DFT results

| Crystal | Method | Stable defect charge q (EF = midgap) [e] |
|---|---|---|
| adatom of O on free-standing monolayer MoS2 (2H) under 2% biaxial compression | rev-vdW-DF2 | 0.00 |